Computed values

We ran r2SCAN on Y3Rh2Sn7 [Cmmm] and found that its absorption of a small sphere in water (400 to 700 nm) is 14 μm²/μm³ and its absorption of a small sphere in water (700 to 1350 nm) is 5.2 μm²/μm³.